DFT results

crystal; symmetry; method; result
LiMn₂P₃O₁₀; P2₁/m, No. 11; r2SCAN+U; "effective mass of electrons along the ab-plane normal 0.48 m₀; electron effective mass along [010] 0.53 m₀; electron effective mass along the a axis 0.55 m₀"
Tl₂MnPaS₄; P2/m, No. 10; r2SCAN; "minimum Mn–S interatomic distance 2.62 Å; minimum Pa–S interatomic distance 2.66 Å; minimum Tl–S interatomic distance 3.24 Å"
VRhPdAu; P4mm; r2SCAN; heat of formation -0.2 eV per atom
Mn₂TaGe; I4/mmm, No. 139; r2SCAN; "R(450 nm) 56 %; R(550 nm) 56 %; R(633 nm) 59 %; R(650 nm) 59 %"